DFT results

| compound | symmetry | system | theory | cubic forces at classical thermal displacements percent of harmonic | four phonon percent of heat carrying phonons scattering | tunnelling percent of conductivity |
|---|---|---|---|---|---|---|
| Zn2CrV3O8 | R-3 | at 600 K | r2SCAN+U | 23 | 7 | 5 |
| GeSiO4 | P3121 | at 300 K | r²SCAN | 14 | 25 | 6 |
| Ba₂ZnSi₂S₇ | C2/c | 300 K | r2SCAN+rVV10 | 18 | 6 | 8 |
| Ti₂VO₄ | Fdd2 | 300 K | r2SCAN+U | 17 | 3 | 4 |
| SrCaCoN₂ | C2/m | 300 K | r²SCAN | 21 | 6 | 3 |
| AuOCl | R3̄ | 300 K | r²SCAN | 15 | 9 | 5 |
| CaTiSiO5 | C2/c | at 300 K | r²SCAN | 14 | 14 | 23 |
| Ca2RhZrO6 | P21/c | at 300 K | r²SCAN | 16 | 7 | 9 |